Calculated properties

compound & space group & theory & result & experimental value \\
\hline
Tm2NpN4 & Pbam & r2SCAN shifted to the HSE06 gap & refractive index at 589 nm (along a) 2.84; refractive index at 589 nm (along b) 2.90; refractive index at 589 nm (along c) 2.85 & - \\
trigonal FeIrO₆Zn & P3̄1c & r2SCAN+U shifted to the HSE06 gap & refractive index at 589 nm (across c) 4.70; refractive index at 589 nm (along c) 3.54 & - \\
LiBiIn2O6 & R3 & r2SCAN shifted to the HSE06 gap & refractive index at 589 nm (across c) 2.18; refractive index at 589 nm (along c) 2.15 & - \\
orthorhombic Cs₄GePbZn₂ & Amm2 & r2SCAN shifted to the HSE06 gap & refractive index at 589 nm (along a) 3.41; refractive index at 589 nm (along b) 2.84; refractive index at 589 nm (along c) 3.55 & - \\
orthorhombic Br₂H₂Si & Fdd2 & r2SCAN+rVV10 shifted to the HSE06 gap & refractive index at 589 nm (along a) 1.86; refractive index at 589 nm (along b) 1.64; refractive index at 589 nm (along c) 1.76 & - \\
orthorhombic Bi₂CsNaPd & Cmcm & r2SCAN shifted to the HSE06 gap with spin–orbit coupling & refractive index at 589 nm (along a) 3.14; refractive index at 589 nm (along b) 2.38; refractive index at 589 nm (along c) 2.82 & - \\
MnC12N4H8Se2Cl2 & P-1 & r2SCAN+rVV10 shifted to the HSE06 gap & refractive index at 589 nm (at 25° from a) 1.69; refractive index at 589 nm (at 19° from c) 2.09; refractive index at 589 nm (at 18° from b) 2.44 & - \\
α-Ni2P2O7 & P21/c & r2SCAN+U shifted to the HSE06 gap & refractive index at 589 nm (at 38° from c) 1.71; refractive index at 589 nm (at 14° from a) 1.74; refractive index at 589 nm (along b) 1.76 & - \\
monoclinic Br₉C₂Tb₅ & P2₁/c & r2SCAN+rVV10 shifted to the HSE06 gap & refractive index at 589 nm (at 58° from c) 2.25; refractive index at 589 nm (along b) 2.29; refractive index at 589 nm (at 27° from a) 2.35 & - \\
KTlSiF6 & P312 & r2SCAN shifted to the HSE06 gap with spin–orbit coupling & refractive index at 589 nm (across c) 1.49; refractive index at 589 nm (along c) 1.48 & - \\
InF3 & Pnma & r2SCAN shifted to the HSE06 gap & refractive index at 589 nm (along a) 1.62; refractive index at 589 nm (along b) 1.59; refractive index at 589 nm (along c) 1.58 & InF3 (R-3c): refractive index = 1.449 (at 589 nm, in the basal plane), refractive index = 1.43 (at 589 nm, along c) \\
orthorhombic CsI₃Zn & Cmc2₁ & r2SCAN+rVV10 shifted to the HSE06 gap & refractive index at 589 nm (along a) 2.06; refractive index at 589 nm (along b) 1.98; refractive index at 589 nm (along c) 2.00 & - \\
triclinic C₁₀H₁₀O₂ & P1̄ & r2SCAN+rVV10 shifted to the HSE06 gap & refractive index at 589 nm (nearly perpendicular to the ac plane) 1.56; refractive index at 589 nm (at 20° from a) 1.90; refractive index at 589 nm (at 26° from c) 2.52 & - \\
monoclinic Al₂F₇Fr & P2/m & r2SCAN shifted to the HSE06 gap with spin–orbit coupling & refractive index at 589 nm (at 45° from a) 1.42; refractive index at 589 nm (at 30° from c) 1.43; refractive index at 589 nm (along b) 1.45 & - \\
monoclinic MnNa₂O₂ & C2/c & r2SCAN+U shifted to the HSE06 gap & refractive index at 589 nm (nearly perpendicular to the bc plane) 1.86; refractive index at 589 nm (along b) 1.87; refractive index at 589 nm (at 8° from c) 1.87 & - \\
orthorhombic BrI₃U & Cmcm & r2SCAN+rVV10 shifted to the HSE06 gap & refractive index at 589 nm (along a) 2.16; refractive index at 589 nm (along b) 2.21; refractive index at 589 nm (along c) 2.02 & - \\
orthorhombic LiNaPo & Pnma & r2SCAN shifted to the HSE06 gap with spin–orbit coupling & refractive index at 589 nm (along a) 2.80; refractive index at 589 nm (along b) 2.79; refractive index at 589 nm (along c) 2.83 & - \\
monoclinic ClCrO₃Rb & P2₁/c & r2SCAN shifted to the HSE06 gap & refractive index at 589 nm (perpendicular to the bc plane) 1.84; refractive index at 589 nm (along b) 1.90; refractive index at 589 nm (along c) 1.91 & - \\
monoclinic Ag₂F₈PbSn & P2/m & r2SCAN shifted to the HSE06 gap & refractive index at 589 nm (at 31° from c) 1.67; refractive index at 589 nm (along b) 1.68; refractive index at 589 nm (at 39° from a) 1.70 & - \\
monoclinic Ac₂PmS₆Tl₃ & C2/m & r2SCAN+rVV10 shifted to the HSE06 gap & refractive index at 589 nm (along a) 2.68; refractive index at 589 nm (along b) 2.68; refractive index at 589 nm (perpendicular to the ab plane) 2.69 & - \\
TlSnBrF2 & P21/m & r2SCAN+rVV10 shifted to the HSE06 gap & refractive index at 589 nm (along b) 2.12; refractive index at 589 nm (at 47° from c) 2.13; refractive index at 589 nm (at 36° from a) 2.27 & - \\
orthorhombic Cs₂F₃Rb & Immm & r2SCAN shifted to the HSE06 gap & refractive index at 589 nm (along a) 1.51; refractive index at 589 nm (along b) 1.51; refractive index at 589 nm (along c) 1.50 & - \\
monoclinic Li₂O₃Ta & C2/m & r2SCAN shifted to the HSE06 gap & refractive index at 589 nm (at 33° from c) 2.09; refractive index at 589 nm (at 15° from a) 2.60; refractive index at 589 nm (along b) 3.55 & - \\
trigonal Cl₆CsNaNb & P3̄1c & r2SCAN+rVV10 shifted to the HSE06 gap & refractive index at 589 nm (across c) 1.66; refractive index at 589 nm (along c) 1.71 & - \\
tetragonal As₄Ba₄Ge & P4₂/nmc & r2SCAN+rVV10 shifted to the HSE06 gap & refractive index at 589 nm (across c) 3.28; refractive index at 589 nm (along c) 3.55 & - \\
trigonal AgAsSe₂ & P3m1 & r2SCAN+rVV10 shifted to the HSE06 gap & refractive index at 589 nm (across c) 3.47; refractive index at 589 nm (along c) 3.04 & - \\
K3Ni2Cl7 & I4/mmm & r2SCAN+U shifted to the HSE06 gap & refractive index at 589 nm (across c) 1.80; refractive index at 589 nm (along c) 1.78 & - \\
monoclinic BrH₂O₂Tm & P2₁/m & r2SCAN+rVV10 shifted to the HSE06 gap & refractive index at 589 nm (nearly perpendicular to the bc plane) 1.86; refractive index at 589 nm (along b) 1.93; refractive index at 589 nm (at 6° from c) 1.96 & - \\
monoclinic Br₈PuRb₂Sr & P2/m & r2SCAN+rVV10 shifted to the HSE06 gap & refractive index at 589 nm (at 30° from a) 1.65; refractive index at 589 nm (along b) 1.71; refractive index at 589 nm (at 28° from c) 1.84 & - \\
monoclinic As₆La₂Sr₃U & C2/m & r2SCAN+rVV10 shifted to the HSE06 gap & refractive index at 589 nm (nearly perpendicular to the ab plane) 3.28; refractive index at 589 nm (at 4° from a) 4.22; refractive index at 589 nm (along b) 4.37 & - \\
tetragonal K₂RbSe₄V & I4̄2m & r2SCAN+rVV10 shifted to the HSE06 gap & refractive index at 589 nm (across c) 2.86; refractive index at 589 nm (along c) 2.81 & - \\
tetragonal AgCs₂F₆ & I4/mmm & r2SCAN shifted to the HSE06 gap & refractive index at 589 nm (across c) 1.66; refractive index at 589 nm (along c) 1.60 & - \\